* trigonal SrCaCu₂As₂ (P-3m1), (11-20) surface, 8.3 Å film: PBEsol calculated lowest direct band-gap energy E_dir 0.525 eV
* tetragonal Rb₂AgAuH₆ (I4/mmm), (100) surface, 8.7 Å film: HSE06 calculated lowest direct band-gap energy E_dir 3.754 eV
* InGaSe2 (Imm2), sheet, 1 layer: HSE06+D3 calculated lowest direct band-gap energy E_dir 2.623 eV
* BaTiV2O8 (C2/m), (110) surface, 14.1 Å film: LDA calculated lowest direct band-gap energy E_dir 0.929 eV
* AgBi2Se3Cl (P21/m): r2SCAN calculated lowest direct band-gap energy E_dir 1.260 eV
* monoclinic KO₃I (P2₁/m), (010) surface, 9.6 Å film: HSE06 calculated lowest direct band-gap energy E_dir 4.581 eV; vs experimental value: bulk KO3I (P1): optical gap = 4.02 eV (single crystal, 298 K, optical absorption edge)
* stannite Cu₂CdGeS₄, (100) surface, 13.6 Å film: PBEsol calculated lowest direct band-gap energy E_dir 0.821 eV; vs experimental value: bulk Cu2CdGeS4 (orthorhombic, Pmn21): band gap = 2.05 eV
* trigonal MgMn₂O₈ (P-3m1), two-dimensional structure, 1 layer: rVV10 calculated lowest direct band-gap energy E_dir 1.775 eV
* trigonal CaMg₂PBi (P3m1): AM05 calculated lowest direct band-gap energy E_dir 0.646 eV
* GaAl4P4As (Cm): r²SCAN+D4 calculated lowest direct band-gap energy E_dir 2.198 eV
* tetragonal RaAgPoF (P4/nmm), (100) surface, 4.7 Å film: HSE06 calculated lowest direct band-gap energy E_dir 1.287 eV
* CaMg5P4 (P-3m1), (11-20) surface, 6.3 Å film: LDA calculated lowest direct band-gap energy E_dir 0.924 eV